crystal & space group & system & method & remark & result \\
\hline
Nb2Cr3Co & R-3m & Fe substituting for Co, 1 in 4 & GAM & doubtful: the cells may be in different spin or electronic states, so their differences needn't come from the stated change & electronic DOS in a window of about ±0.4 eV centered on the Fermi energy 1.024 states/eV per atom; net spin magnetic moment per cell 12.98 μ_B \\
Co5Ni2 & - & (001) film, ~11 Å thick ({210} of the parent cubic lattice), outermost Co replaced by Fe & PBEsol & - & electronic DOS in a window of about ±0.2 eV centered on the Fermi energy 1.024 states/eV per atom; spin polarization P close to the Fermi level -67.98 %; largest local spin magnetic moment μ_spin 2.993 μ_B \\
MnCoPtAl (110) & F-43m & 6.3 Å thick film & r2SCAN & - & mean NN distance 2.534 Å; film thickness t from the outermost nuclear positions 4.458 Å; closest atom–atom distance 2.464 Å \\
BaZnIn (010) & C2/m & 7.5 Å thick film & r2SCAN & - & electronic DOS in a window of about ±0.2 eV centered on the Fermi energy 0.731 states/eV per atom \\
Fr4OCl2 (100) & I4/mmm & 14.5 Å thick film & HSE06 & - & calculated E_g (direct) 1.320 eV \\
Ti2Rh5Si & Pbam & neutral Si-on-Rh antisite (next to 6 Rh, 2 Si and 4 Ti), 32-atom cell & OFR2 & - & electronic DOS in a window of about ±0.4 eV centered on the Fermi energy 0.391 states/eV per atom \\
HfMnIrRh & F-43m & (110) surface, 6.6 Å film & r2SCAN & - & electronic DOS in a window of about ±0.2 eV centered on the Fermi energy 0.585 states/eV per atom; largest local spin magnetic moment μ_spin 4.045 μ_B \\
Li5CuO4 & C2/m & (100) surface, 4.5 Å film & HSE06 & - & γ_surf 1.6 J/m² \\
In2Ga3PSb4 (11-20) & R3m & 4.3 Å thick film & HSE06 & - & calculated bandgap energy 1.8 eV \\
Fe4Ni5 & - & (100) film, about 11 Å thick ({110} on the underlying cubic axes), with Ru for the outermost Fe & HISS & - & net magnetic moment μ 1.8 μB/atom \\
Rb2AuCl & R-3m & neutral Cl vacancy, 28-atom cell & PBEsol & doubtful: the moment doesn't fit the electron count, so bands are partly filled on this k-mesh & net spin magnetic moment per cell 0.750 μ_B; largest local spin magnetic moment μ_spin 0.013 μ_B \\
ZrAuAl2 & P4/mmm & Zn substituting for Al (ZnAl), 1 out of 16 & WC & doubtful: it includes the strain energy of another functional's geometry & ΔE_sub 0.4 eV \\